Compound; Case; Theory; Remark; Result
Si2H6* dissociation to SiH3SiH2* + H* at the (111) surface of copper; -; r2SCAN+rVV10//rev-vdW-DF2; "not checked against measurements; an adsorbate has partly split"; energy of reaction with all species adsorbed separately -0.26 eV
bare Mo(110); "reaction [C4H7O]* + Mo(PhEt)2 → [C4H7O]Mo(PhEt)* + PhEt (Mo(PhEt)2 = bis(ethylbenzene)molybdenum) at a full inhibitor layer of butanal (bound by butanal → C4H7O* + ½ H2; 5.9 per nm²), 1.54 nm² cell"; r2SCAN+rVV10; "not checked against measurements; a product has no bond to the surface, and might desorb; the separated products may be too high"; net reaction energy with reactants and products at infinite separation 2.09 eV